Calculated properties

Be 1s core electrons in Be1 Na1 Sb1 (P6₃/mmc, no. 194) (reference: beryllium, in space group 194) was studied in r2SCAN, where its EB measured from E_VBM equals 112.05 eV, its XPS chemical shift equals 0.25 eV, its initial-state core-level shift equals 0.19 eV and its final-state relaxation component of ΔBE equals 0.06 eV.
The O 1s core level of ZnV2O4 (I41/a) (reference: IrO2, in space group 136) was studied in r2SCAN, where its EB measured from E_VBM equals 530.36 eV, its XPS chemical shift equals 0.36 eV, its initial-state core-level shift equals -0.75 eV and its final-state relaxation component of ΔBE equals 1.10 eV.